## ZnBrCl (#25)
r²SCAN+rVV10 results
calculated difference between the minimum direct gap and the fundamental band gap of the freestanding monolayer: 0.17 eV
ionisation energy of a free-standing layer: 7.14 eV
ΔE_vac across an isolated layer: 0.19 eV
calculated band gap increase from bulk to freestanding monolayer: 0.53 eV
isolated-layer net areal moment density m/A: 0 μB per nm²

## Ba3CdZr4O12 (#146)
r²SCAN results
net spin moment: 0.0 μB per atom

## CuPdO2 (#53)
r²SCAN results
crystallographic density Dx: 7.25 g/cm3
energy relative to the most stable decomposition products: -39 meV atom⁻¹
E_coh: 4.13 eV per atom

## Gd2CSe (#166)
PBE results
crystallographic density Dx: 8.04 g/cm3
E_coh: 5.53 eV per atom
DOS(EF): 0.03 per eV per atom